Task: estimate the r²SCAN result for Sn on the Ga site (Sn_Ga) (site 2 of 2) in Rh4CuZnGa2 (space group No. 123) (1 in 8).
Answer: substitution energy 0.36 eV

Q: What does r²SCAN give for Cu on the Cd site (Cu_Cd) in Cd2GeAs4 (space group No. 62) (1 in 8)?
A: The substitution energy is 0.81 eV.

Q: What does r2SCAN+rVV10+SOC give for Pb on the Au site (Pb_Au) in BaAgAuS2 (space group No. 12) (1 in 6) (remark: doubtful: it includes the strain energy of another functional's geometry)?
A: The substitution energy is 1.51 eV.

Task: estimate the MS0 result for Ir on the Hf site (Ir_Hf) (10-fold site) in Hf3Te2 (space group No. 139) (1 in 15) (remark: doubtful: it includes the strain energy of another functional's geometry).
Answer: substitution energy 0.11 eV